According to r2SCAN meta-GGA, monoclinic CaSbS₂I (space group C2/m, monoclinic) has an electron DOS mass of 1.29 m_e, an effective electron mass mn* in the direction of lowest mass of 0.19 m_e, a heaviest principal electron mass of 4.31 m_e, a splitting between the lowest and next conduction bands at the conduction band minimum of 1.05 eV, a hole DOS mass of 1.84 m_e and a hole effective mass in the lightest direction of 0.72 m_e. According to r2SCAN meta-GGA, trigonal CsGeBrCl₂ (space group P3₁, trigonal) has a high-frequency dielectric constant ε∞ of 4.16. According to r2SCAN meta-GGA, trigonal Na₂Sb(AsF₆)F₆ (space group P3̄, trigonal) has a low-frequency dielectric constant of 4. At the r²SCAN+rVV10 level, rhombohedral Na₂AgBiBr₆ (space group R3, rhombohedral) shows a formation energy per atom of -1.1 eV atom⁻¹. According to r²SCAN+rVV10, tetragonal Mg₄NiGeH₄ (space group P4̄2m, tetragonal) has a calculated band gap of 0.0 eV. According to HSE06 hybrid DFT, Ag2(NO3)Cl (space group Pnma) has a calculated lowest direct bandgap of 3.64 eV. At the r2SCAN meta-GGA level, beta-VO(PO₄) (space group Pnma, orthorhombic) shows a crystallographic density Dx of 3.23 g/cm3 and a cohesive energy of 5.61 eV atom⁻¹. At the r²SCAN+rVV10 level, orthorhombic SrIrH₇ (space group P2₁2₁2₁, orthorhombic) shows a mean atomic volume of 9 Å^3/atom.